Calculated properties

When the (100) surface of Hf10TaNbSi20As4 in P-1 is calculated with the study of adsorption in HSE06 (starting from r2SCAN's structures), the adsorption energy E_ads of H at the HSE06 level is -0.33 eV, the OH adsorption energy (HSE06) is 0.17 eV and the ΔE_ads(H) − ΔE_ads(OH) (HSE06) is -0.50 eV.

We ran the study of adsorption in HSE06 (starting from r2SCAN+rVV10's structures) on the (210) face of Ba19Se21 in No. 2 (slab: large) and found that its adsorption energy E_ads of H at the HSE06 level is -0.29 eV.